{"formula": "Ta2O3Cl3", "sg": "Cmmm", "xc": "HSE", "net magnetic moment [μB per atom]": 0.00}
{"formula": "Ag2CuO4", "sg": "P21", "xc": "r2SCAN+U", "net magnetic moment [μB per atom]": 0.00}